Computed values

| Formula | Symmetry | measured | Theory | Result |
|---|---|---|---|---|
| alpha-BaAl$_{2}$Ge$_{2}$ | - | - | r2SCAN+rVV10 | density 4.69 g/cm³; energy above competing phases -120 meV/atom; cohesive energy 4.07 eV/atom; states at Fermi level 0.06 per eV per atom |
| NaGaO2 | Pna21 | density = 3.91 g/cm³ (β-NaFeO2 type) | r2SCAN+rVV10 | density 4.00 g/cm³; energy above competing phases 11 meV/atom; cohesive energy 4.55 eV/atom |
| W$_{18}$MoNS$_{34}$ | #156 | - | r2SCAN+rVV10 | density 7.77 g/cm³; energy above competing phases 90 meV/atom; cohesive energy 5.74 eV/atom |
| KMgB$_{3}$O$_{6}$ | #20 | - | r2SCAN | density 1.95 g/cm³; energy above competing phases 95 meV/atom; cohesive energy 6.06 eV/atom |